Simulation summary

harmonic transition-state theory on r²SCAN+rVV10//rev-vdW-DF2 predicts that MoO₂I₂* + H* → MoO₂I* + HI* on Mo(110) (10.7 H/nm² precoverage) (cell cross-section 1.12 nm^2) (remark: the same calculation in rev-vdW-DF2 missed its lab check on clean surfaces' barriers; it may split as it lands; only an estimate, as no saddle converged; may be too fast, as any rise to the separated fragments isn't counted) has a log10 of the forward rate coefficient in s⁻¹ per surface site at 200 °C, for unit coverages of the reactants of -14.1, a log10 of the forward rate coefficient in s⁻¹ per surface site at 300 °C, for unit coverages of the reactants of -9.3 and a log10 of the forward rate coefficient in s⁻¹ per surface site at 400 °C, for unit coverages of the reactants of -5.9.